DFT results

At the LDA level, the (0001) facet of hexagonal intermetallic Mg3YZn3 (P6_3/m, No. 176) (9.1 Å thick) shows a workfunction of 3.83 eV.

At the r2SCAN level, a neutral Cu-on-Pd antisite (13-fold site) in Pd6Cu2Ge (P-62m) (27-atom cell, from the pure elements) shows a formation enthalpy of 0.22 eV.

At the PBEsol level, trigonal LaNiO6I (P312, No. 149) shows a B_0 of 134 GPa.

According to HSE06, a Hf-on-vanadium substitution in wolframite-type InVO4 (1 out of 4) has an a-axis lattice constant of 4.790 Å, a unit-cell parameter b of 5.766 Å, a lattice constant c of 5.004 Å, an average of the 6 shortest interatomic distances from the doping site of 2.079 Å and a volume change per atom of 5.533 %.

At the BEEF-vdW level, a neutral Sr vacancy (10-fold site) in tetragonal intermetallic Ba2Sr2Pd (P4/mmm, No. 123) (vs. pure elements, 30 atoms/cell) (remark: doubtful: it includes the strain energy of another functional's geometry) shows a formation enthalpy of 1.47 eV.

At the r2SCAN+SOC level, a Pb-on-Ge substitution (site 3 of 3) in orthorhombic ordered SrSi0.25Ge0.75 (Pmm2, No. 25) (1 out of 12) shows a density of states within about 0.4 eV of the Fermi energy of 0.356 states/eV per atom.

At the PET-MAD-S 1.6 (machine-learned potential) level, orthorhombic rubidium lithium cadmium sulfide RbLiCdS2 (F222, No. 22) shows a cell volume per atom of 24.4 Å³ per atom.

According to r2SCAN, the (1 0 0) facet of orthorhombic intermetallic Pt2Al (Pnma, No. 62) (8.1 Å thick) has a density of states within about 0.2 eV of the Fermi energy of 0.413 states/eV per atom.